Computed values

Compound & Symmetry & Case & Functional & Result \\
\hline
CdSe & F-43m & in shear on (111) along [1-10], other stresses relaxed & DFT-r2SCAN & strain perpendicular to the slip plane at a shear strain of 38.5% -3.4 % \\
tantalum mononitride (TaN) & P-62m & ε-phase structure, in shear on (11-20) along [0001], other stresses relaxed & DFT-r2SCAN & strain perpendicular to the slip plane at a shear strain of 1.4% 0.0 %; strain perpendicular to the slip plane at a shear strain of 3.5% 0.1 %; strain perpendicular to the slip plane at a shear strain of 7% 0.4 %; strain perpendicular to the slip plane at a shear strain of 10.5% 0.8 %; strain perpendicular to the slip plane at a shear strain of 14% 1.5 %; strain perpendicular to the slip plane at a shear strain of 17.5% 2.4 % \\